Crystal & Symmetry & Method & Result \\
\hline
Ti$_3$Nb$_2$Ga$_2$ & R$\bar{3}$m & r²SCAN & unsigned quadrupole coupling constant (QCC) of Ga 8.83 MHz; Ga NQR frequency ν$_{NQR}$ (highest line) 4.42 MHz \\
C$_4$H$_{10}$CaN$_2$O$_5$ & P$\bar{1}$ & r2SCAN+rVV10 & elastic tensor component C$_{11}$ 71.5 GPa; elastic tensor component C$_{12}$ 29.1 GPa; elastic tensor component C$_{13}$ 20.3 GPa; elastic tensor component C$_{22}$ 39.6 GPa; elastic tensor component C$_{23}$ 11.5 GPa; elastic tensor component C$_{33}$ 41.3 GPa \\
YRh$_3$Ge$_2$ & Imma & r²SCAN & shear modulus 85.6 GPa; E 220 GPa; Poisson coefficient 0.28; D$_{calc}$ 9.00 g/cc; bulk modulus −V(∂P/∂V) 167 GPa; universal anisotropic index 0.11 \\
Sr$_2$Pt$_4$Zn$_3$Si & P$\bar{4}$m2 & r²SCAN & calculated energy gap including spin-orbit interaction 0.00 eV \\
BaCo(CO$_3$)$_2$ & P$\bar{1}$ & HSE & max abs(m) in Co atomic spheres 2.65 μ_B \\
ScRu$_2$Ga & P4/mmm & r²SCAN & σ$_{abs}$/V for a small spherical nanoparticle in water at λ = 400–700 nm 15 μm²/μm³; σ$_{abs}$/V for a small spherical nanoparticle in water at λ = 700–1350 nm 7.7 μm²/μm³ \\
Dy$_{12}$Re$_5$C$_{15}$ & P$\bar{6}$2m & r²SCAN & real dielectric function ε$_1$(633 nm) 10; imaginary part of the dielectric function at 633 nm 13 \\
BaRuIrP2 & I-4m2 & r²SCAN & density of states at the Fermi level 0.33 per eV per atom \\
CuHg$_2$NiF$_8$ & P$\bar{1}$ & r2SCAN+U & cell volume per atom 13.1 Å^3/atom \\
Dion–Jacobson perovskite RbSr$_2$Nb$_3$O$_{10}$ & - & r²SCAN & hole effective mass m$_h$* in the (001) plane 2.4 mₑ \\
Nd$_3$SbO$_7$ & Cmcm & r²SCAN & ratio of bulk modulus to shear modulus 1.89; longitudinal speed of sound 6.25 km/s; shear sound velocity 3.48 km/s; mean acoustic wave velocity 3.88 km/s; θ$_{Debye}$ 472 K; theoretical minimum κ$_L$ 1.2 W/(m K) \\
Mn$_2$TiTe$_6$ & C2/m & HSE & calculated VBM–CBM gap 0.00 eV \\
Y$_4$Rh & Pm & r²SCAN & ρλ product along the least favorable axis 58.4 ×10⁻¹⁶ Ω m²; transport spin polarization -14 % \\
Ba$_2$ZnAs$_2$ & Ibam & r2SCAN+rVV10 & effective mass of electrons along the crystallographic c axis 0.32 mₑ; electron effective mass along b 0.65 mₑ; electron effective mass along a 1.2 mₑ \\
Pt3GeBi5 & P31m & r2SCAN+rVV10 & spectral width of the indefinite-permittivity range 0.00 eV; mean imaginary dielectric constant ε₂ due to interband transitions at wavelengths of 800 to 2500 nm 44 \\
MgGaAl & Pnma & r²SCAN & reflectance at 450 nm 76 %; reflectance at 550 nm 73 %; reflectance at 633 nm 66 %; reflectance at 650 nm 65 % \\
Li$_3$Ba$_6$I$_{14}$ & P3 & r2SCAN+rVV10 & cell volume per atom 39.4 Å^3/atom \\
ScPuCl5 & C2/c & r2SCAN+rVV10 & calculated VBM–CBM gap 0.20 eV \\
Li$_2$MnTi$_2$S$_6$ & C2/m & r²SCAN & E above hull 12 meV per atom; atomization energy per atom 4.49 eV atom⁻¹; D$_{calc}$ 3.01 g/cc \\
Tl$_2$NbI$_4$Br$_2$ & C2/m & r2SCAN+rVV10 & conduction-band effective mass 1.50 mₑ \\
LaIn$_5$ & Immm & r²SCAN & ρλ product along the least favorable axis 15.1 ×10⁻¹⁶ Ω m² \\
CsAcSiSe$_4$ & P2$_1$/m & r2SCAN+rVV10 & calculated E$_g$^dir (with SOC) 2.81 eV \\
CsRbAgP & Ama2 & r2SCAN+rVV10 & E above hull 9 meV per atom; atomization energy per atom 2.50 eV atom⁻¹; D$_{calc}$ 4.59 g/cc \\
CsTl$_2$TaO$_4$ & Imm2 & r²SCAN & E above hull 48 meV per atom; atomization energy per atom 5.01 eV atom⁻¹; D$_{calc}$ 6.85 g/cc; SOC-corrected formation energy -1.956 eV atom⁻¹ \\